Calculated properties

| crystal | space group | system | functional | remark | result |
|---|---|---|---|---|---|
| orthorhombic SnCdGeSb$_{2}$ | Imma, No. 74 | - | r2SCAN+rVV10 | - | shear modulus G 18 GPa; modulus of elasticity 48 GPa |
| cubic Pt$_{3}$Nb | Pm$\bar{3}$m, No. 221 | - | DFT-r2SCAN | - | occupied Pt d-band center -4.40 eV |
| orthorhombic MnScB$_{4}$ | Pbam, No. 55 | double counting: fixed, bands: r2scan, kelvin: 600 | r2SCAN+DMFT at 600 K with a fixed double counting | - | smaller of the magnetic-ion shares of the valence and conduction band edge states in DMFT, taken as 0 when no gap exists or a wide band sets it 0.00 % |
| orthorhombic ZrCa$_{2}$S$_{4}$ | Pbam, No. 55 | - | r2SCAN+rVV10 | - | formation energy per atom -2.17 eV per atom |
| TiMnSb | P4/nmm | - | DFT-r2SCAN | - | shear modulus G 42 GPa; modulus of elasticity 109 GPa |
| CsMnCdBi2 | P42/mmc | - | DFT-r2SCAN | - | magnetization M 0.80 Bohr magnetons per atom |
| tetragonal VNb$_{16}$TiCr$_{2}$O$_{14}$ | P4/mmm, No. 123 | - | DFT-r2SCAN | - | formation energy per atom -1.80 eV per atom |
| orthorhombic BeLi$_{2}$Cl$_{4}$ | Pmn2$_{1}$, No. 31 | - | r2SCAN0 | - | calculated minimum direct band gap 8.84 eV; calculated density 1.83 g/cm³ |
| triclinic NiSe$_{4}$ | P1, No. 1 | - | r2SCAN+rVV10 | the magnetic order is undecided | maximum local magnetic moment 0.24 Bohr magnetons; saturation magnetization 0.02 T; unsigned degree of spin polarisation at E$_{F}$ 43 %; energy advantage of parallel spin alignment over the best alternative arrangement 2 meV per magnetic atom |
| orthorhombic TaLi$_{2}$O$_{3}$ | Pmc2$_{1}$, No. 26 | - | DFT-r2SCAN | - | magnetization M 0.00 Bohr magnetons per atom |
| tetragonal Cr$_{2}$ThGe$_{2}$(103) | I4/mmm, No. 139 | - | DFT-PBEsol | - | workfunction 4.17 eV |
| Fe6SeO12 | R-3 | (01-12) surface | DFT-r2SCAN | - | surface formation energy 0.98 J/m² |
| tetragonal Os$_{2}$CuO$_{6}$ | P4$_{2}$/mnm, No. 136 | - | r2SCAN+U | - | mean atomic volume 10.6 Å³ per atom |
| monoclinic Sc$_{4}$FeMn$_{3}$Cu$_{4}$Lu$_{4}$O$_{20}$ | Cm, No. 8 | - | r2SCAN+U | - | calculated density 6.17 g/cm³; energy relative to competing phases 26 meV/atom |
| monoclinic Sc$_{3}$S$_{4}$ | C2/m, No. 12 | - | DFT-r2SCAN | - | calculated density 3.04 g/cm³; energy relative to competing phases 45 meV/atom; atomisation energy per atom 5.59 eV per atom; density of states at the Fermi level 0.38 per eV per atom |
| rhombohedral IrTeO$_{6}$(10$\bar{1}$1) | R$\bar{3}$, No. 148 | - | DFT-r2SCAN | - | surface formation energy 0.78 J/m² |